Calculated properties

| crystal | case | theory | remark | E_seg at the most stable segregation site, relative to a substitutional site in bulk NiAl (negative if bound) [eV] |
|---|---|---|---|---|
| interfacial Ti replacing Ni in the CSL-matched interface of bcc Ta(110) with NiAl(110) | A = 0.70 nm² per solute, coincidence lattice of 2:3 surface meshes, azimuthal rotation 0°, Ta strained by 0.1% and 0.1% | r2SCAN | not checked against measurements; an idealized interface, with no sites tried inside the Ta | -0.89 |
| Sn on the Ni site at the coincidence interface between NiAl(110) and O-terminated α-quartz SiO2(0001) | solute coverage 1 atom per 1.74 nm², 15:8 coincidence cell, 30° rotation, SiO2 strained 2.9% and 0.8% | r2SCAN | not checked against measurements; an idealized interface, with no sites tried inside the SiO2; the partner has distorted | -4.43 |